Within PBE+D3(BJ), orthorhombic AlB₇N₈ (Cmm2, #35) (-1% uniaxial strain along [100]) (remark: doubtful) is found to have a mean electron effective mass of 0.78 m_e.